Crystal & Space group & Functional & Calculated bandgap [eV] \\
\hline
orthorhombic BaSn$_{2}$Bi & Cmcm, orthorhombic & DFT (r2SCAN) & 0.00 \\
monoclinic IrSbP & P2$_{1}$/c, monoclinic & DFT (r2SCAN) & 1.08 \\